Simulation summary

With LAK on r2SCAN geometries, we obtain for an O atom (bonded to 2 In, 1 Ga and 1 Zn; 3.01 Å from the defect) at an O vacancy holding one H (charge +1; as H on metal; the missing O was bonded to 2 In and 1 Zn; nearest metals In at 2.1 Å, In at 2.1 Å, Zn at 2.3 Å, Ga at 2.9 Å and Zn at 3.1 Å) in InGaZnO4 in the amorphous state (remark: such values missed their lab check; a learned potential made the glass; the structure isn't a minimum in HSE06; the sign means little, as η is near 1) a quadrupole coupling C_Q of ¹⁷O of -2.43 MHz.
Calculations on interstitial N next to interstitial N in wurtzite AlN (P63mc) (in its lowest form at each charge) with HSE (remark: not checked against measurements) yield a lowest principal value of the elastic dipole (positive if it expands the crystal) (charge 0) of 15.8 eV, a middle principal value of the elastic dipole (positive if it expands the crystal) (charge 0) of 19.8 eV and a highest principal value of the elastic dipole (positive if it expands the crystal) (charge 0) of 35.4 eV.
Calculations on a 5-layer stack of WS2 in AbA BcB CbC AcA CbC stacking (sites lettered from the bottom, anions in capitals) with rev-vdW-DF2 (remark: not checked against measurements) yield a lattice constant (fixed at the lone layer's) of 3.170 Å, an interlayer binding energy (per interface) of 22.63 meV/Å², an electrostatic potential step (vacuum above minus below) of -61.0 mV and an out-of-plane 2D polarization (positive upward) of -0.540 pC/m.
Calculations on H2 adsorbed on Ru(0001) precovered with 2.0 CH2CHCHCH2 per nm² (1.02 nm² cell) with rev-vdW-DF2 (remark: this method missed its lab check on clean surfaces; an adsorbed state may be short-lived; it may split as it lands) yield a change in adsorption energy from the clean surface (positive if weaker) of 0.12 eV.
Calculations on a free-standing (111) film of 3 cation layers cut from cubic P-43m HfO2 (bare, held to its symmetry) with r2SCAN on r2SCAN+rVV10 geometries (remark: not checked against measurements) yield an energy of the crystal that it was cut from relative to the bulk monoclinic (P21/c) phase of 176.4 meV per cation.
With DFT-LDA, we obtain for polar orthorhombic (Pca21) HfO2 with Er on 6.25% of the cation sites and compensating vacancies on 1.56% of the O sites ((001) film at +2% biaxial strain, one quasi-random Hf30Er2O63 cell, single domain, axis 1 the long one and 3 along the polarization as counted from fluorite) (remark: not checked against measurements) a piezoelectric constant d33,f of a clamped film (along its normal) of -5.38 pm/V.
With r²SCAN, we obtain for an In atom (bonded to 6 O; 2.81 Å from the defect) at an O vacancy holding two H (charge +2; as one H on metal and a hydroxyl; the missing O was bonded to 2 In and 2 Zn; nearest metals Zn at 1.8 Å, Zn at 2.3 Å, In at 2.5 Å, In at 2.6 Å and Zn at 2.8 Å) in amorphous In-Zn-O with In:Zn = 1:3 (remark: not checked against measurements; a learned potential made the glass; without the cell's charged background, about 0.2 eV higher per unit of positive charge; with the core hole its sign may differ) an initial-state In 1s binding-energy shift (relative to its element's mean in the defect-free film) of 0.22 eV and an initial-state In 1s binding-energy shift (relative to the same atom without the defect) of 0.14 eV.
With DD-PBE0 on HSE06 geometries, we obtain for the (O_i–Au_Si) defect complex in Si (charge 0, spin 1/2, about Cs symmetry, nucleus: Si with 4 Si at 2.35 to 2.36 Å, 2.36 Å from the atom with the most spin, mean of 2 alike) a net spin on the atom (in its Voronoi cell) of 0.040 electrons.
With ωB97M-V//ωB97X-D3(BJ), we obtain for gaseous GaH3 (name: gallium trihydride) (remark: not checked against measurements) an adiabatic ionization energy (the cation is in loosely held pieces) of 10.24 eV, a vertical electron affinity of 0.10 eV, an adiabatic electron affinity of 0.25 eV and an anion vertical detachment energy of 0.78 eV.
Calculations on O_C in 4H-SiC (P63mc) (4H polytype, hexagonal (h) C site, neutral, O relaxed off the site, 1e20 defects/cm³, averaged over directions) with r2SCAN + T-matrix and Boltzmann transport (remark: this method missed its lab check; rough, as a distortion around the defect is nearly unstable) yield a lattice thermal conductivity at 300 K (with only the defect's mass change) of 425 W/(m K) and a lattice thermal conductivity at 300 K (with only the defect's force-constant change) of 116 W/(m K).
With GGA-PBEsol, we obtain for randomly distributed C interstitials in TiSi2 (Fddd) (6.2 per 100 lattice sites) (remark: a cell changed shape, which a film might not allow) a density of 4.20 g/cm³ and a volume change from the perfect crystal with as many sites (uncertain by 0.5 points or more) of 1.7 %.
Calculations on the bimolecular oxidative-addition reaction between Ru(CO)3(g) and H2O(g) producing RuH(OH)(CO)3(g) with ωB97X-D3(BJ) yield a O-H distance (broken bond, in the product) of 2.99 Å, a O-H Mayer bond order (broken bond, in the product) of 0.00, a Ru-O distance (new bond in the product) of 1.96 Å, a Ru-O Mayer bond order (new bond in the product) of 0.84, a Ru-H distance (new bond in the product) of 1.55 Å and a Ru-H Mayer bond order (new bond in the product) of 0.92.